DFT results

Zn_2 cluster on Ru(0001) fully covered with H occupying the fcc hollow sites, best structure from the search, no reaction with the substrate | RPBE (remark: the same calculation in r2SCAN+rVV10 missed its lab check) | E$_{form}$ per atom (vs. bulk metal) 0.55 eV | E$_{b}$/n relative to isolated gas-phase atoms (positive = bound) 0.19 eV